Calculated properties

With r2SCAN+U+rVV10, we obtain for KMgCrBr6 [P-31c] a Curie temperature of 4.2 K, a mean field temperature of 6.0 K, a Curie Weiss temperature of 6.0 K, a magnon bandwidth of 1.5 meV, a spin wave stiffness of 6.8 meV Å² and an exchange stiffness of 0.03 pJ/m. Calculations on PrCrGe3 [P63/mmc] with DFT (r2SCAN) yield a mean Bader basin volume (Pr) of 20.1 Å³, a mean Bader basin volume (Cr) of 12.2 Å³ and a mean Bader basin volume (Ge) of 21.7 Å³. With DFT (r2SCAN), we obtain for 151Eu Mössbauer spectroscopy of PbEuF7 [P21] an isomer shift against EuF3 (Eu) of 1.9 mm/s. Calculations on Ba2Pt4ZnSb3 [P-4m2] with DFT (r2SCAN) yield an interband ε2 (0.5 eV) of 40, an interband ε2 (0.75 eV) of 22, an interband ε2 (1 eV) of 15, an interband ε2 (1.25 eV) of 19, an interband ε2 (1.5 eV) of 18 and an interband ε2 (2 eV) of 17.